crystal; symmetry; system; theory; remark; result
AsNi2(111); #225; 15.6 Å film; DFT (PBEsol); -; D(E) averaged from about 0.2 eV below to about 0.2 eV above EF 0.835 states/eV per atom
tetragonal germanium phosphide; #107; -; DFT-LDA; -; "D(E) averaged from about 0.2 eV below to about 0.2 eV above EF 0.209 states/eV per atom; average vF 14.54 10⁵ m/s"
GaPdSc; -; thin (001)-oriented layer, about 8 Å thick; HSE06 hybrid DFT; -; D(E) averaged from about 0.2 eV below to about 0.2 eV above EF 0.525 states/eV per atom
Cu2Sn3(0001); #167; 5.2 Å film; BEEF-vdW; -; D(E) averaged from about 0.2 eV below to about 0.2 eV above EF 0.465 states/eV per atom
Si4Ti3Zr2(010); #14; 13.5 Å film; r2SCAN+SOC; -; D(E) averaged from about 0.2 eV below to about 0.2 eV above EF 0.684 states/eV per atom
MgLaZnIn2; I-4m2; (100) surface, 9.0 Å film; DFT (PBEsol); -; D(E) averaged from about 0.2 eV below to about 0.2 eV above EF 0.603 states/eV per atom
Al4MoRu; #65; -; DFT (PBEsol); -; "D(E) averaged from about 0.2 eV below to about 0.2 eV above EF 0.910 states/eV per atom; isotropic shear modulus μ (Hill approximation) 46.74 GPa; E_VRH 127.7 GPa; polycrystalline Poisson's ratio ν (Hill average) 0.366; isotropic aggregate VP 6.138 km/s; vt (polycrystal) 2.825 km/s"
AlCoRuTi(110); #216; 10.4 Å film; DFT (PBEsol); -; D(E) averaged from about 0.2 eV below to about 0.2 eV above EF 0.560 states/eV per atom
CaCu2Ge2Sc(11-20); #164; 6.3 Å film; DFT (PBEsol); -; D(E) averaged from about 0.2 eV below to about 0.2 eV above EF 0.725 states/eV per atom
YFe4Ge2; P42/mnm; (100) surface, 3.6 Å film; DFT (PBEsol); -; "D(E) averaged from about 0.2 eV below to about 0.2 eV above EF 0.720 states/eV per atom; near-EF spin polarization -6.01 %; highest spin magnetic moment among all atomic sites 2.409 Bohr magnetons"
InScYZn(110); #216; 5.0 Å film; DFT (PBEsol); -; D(E) averaged from about 0.2 eV below to about 0.2 eV above EF 1.417 states/eV per atom
BiMoO4(010); #30; 5.4 Å film; DFT (PBEsol); -; D(E) averaged from about 0.2 eV below to about 0.2 eV above EF 0.513 states/eV per atom
C2Hf3(11-20); #166; 4.9 Å film; HISS; -; D(E) averaged from about 0.2 eV below to about 0.2 eV above EF 0.409 states/eV per atom
As2CrLa(11-20); #166; 4.0 Å film; HSEsol; -; "D(E) averaged from about 0.2 eV below to about 0.2 eV above EF 0.216 states/eV per atom; near-EF spin polarization 97.55 %; highest spin magnetic moment among all atomic sites 3.397 Bohr magnetons"
AsRhSr(11-20); #194; 6.2 Å film; r2SCAN+SOC; -; D(E) averaged from about 0.2 eV below to about 0.2 eV above EF 0.583 states/eV per atom
CaIn4Ni(110); #63; 4.2 Å film; r2SCAN+rVV10; doubtful; D(E) averaged from about 0.2 eV below to about 0.2 eV above EF 0.682 states/eV per atom
AgBa4Mg3(110); #123; 8.9 Å film; HSE06 hybrid DFT; -; D(E) averaged from about 0.2 eV below to about 0.2 eV above EF 0.960 states/eV per atom
Al2OSc6(111); #225; 20.2 Å film; r2SCAN meta-GGA; -; D(E) averaged from about 0.2 eV below to about 0.2 eV above EF 1.088 states/eV per atom
NbNi; P4/mmm; (110) surface, 3.8 Å film; HSE06 hybrid DFT; -; D(E) averaged from about 0.2 eV below to about 0.2 eV above EF 0.685 states/eV per atom
Ge2Rh2U(100); #129; 6.2 Å film; HSE06 hybrid DFT; not the ground state; "D(E) averaged from about 0.2 eV below to about 0.2 eV above EF 0.345 states/eV per atom; near-EF spin polarization 5.33 %; highest spin magnetic moment among all atomic sites 2.614 Bohr magnetons"
AlIrPdZr(110); #216; 9.0 Å film; r2SCAN meta-GGA; -; D(E) averaged from about 0.2 eV below to about 0.2 eV above EF 0.590 states/eV per atom
AgZn2Ga; P4/mmm; -; DFT-LDA; -; D(E) averaged from about 0.2 eV below to about 0.2 eV above EF 0.278 states/eV per atom
Ag4PdSn(010); #12; 8.5 Å film; r2SCAN+SOC; -; D(E) averaged from about 0.2 eV below to about 0.2 eV above EF 0.289 states/eV per atom
Rh2Pt; I4/mmm; (100) surface, 9.5 Å film; HSE12; doubtful; D(E) averaged from about 0.2 eV below to about 0.2 eV above EF 0.784 states/eV per atom
BaGe3Pd; -; thin (100)-oriented layer, about 9 Å thick, with Rh for the outermost Pd; HSE06 hybrid DFT; -; D(E) averaged from about 0.2 eV below to about 0.2 eV above EF 0.499 states/eV per atom
GaTiZnZr; #119; -; r2SCAN+D3(BJ)-ATM; -; "D(E) averaged from about 0.2 eV below to about 0.2 eV above EF 0.735 states/eV per atom; average vF 3.231 10⁵ m/s"
Al3Co4Ta(100); #139; 4.1 Å film; PBEsol+SOC; -; "D(E) averaged from about 0.2 eV below to about 0.2 eV above EF 0.942 states/eV per atom; highest spin magnetic moment among all atomic sites 0.000 Bohr magnetons"
Ni5Ti(010); #65; 15.8 Å film; DFT-LDA; -; D(E) averaged from about 0.2 eV below to about 0.2 eV above EF 1.119 states/eV per atom
Au2BaInSn(110); #129; 9.8 Å film; DFT (PBEsol); -; D(E) averaged from about 0.2 eV below to about 0.2 eV above EF 0.494 states/eV per atom
Hf6Sn2Ge; P-62m; (10-10) surface, 19.6 Å film; r2SCAN meta-GGA; -; D(E) averaged from about 0.2 eV below to about 0.2 eV above EF 0.594 states/eV per atom
CaIr2Zr(110); #123; 6.8 Å film; HSE06 hybrid DFT; -; D(E) averaged from about 0.2 eV below to about 0.2 eV above EF 0.448 states/eV per atom
SrRhGe3; I4mm; -; HSE06 hybrid DFT; -; D(E) averaged from about 0.2 eV below to about 0.2 eV above EF 0.292 states/eV per atom